Computed values

crystal	symmetry	functional	resistivity–mean free path product along the worst axis [×10⁻¹⁶ Ω m²]
HfZrCo<sub>2</sub>H<sub>6</sub>	Amm2	r²SCAN	45.1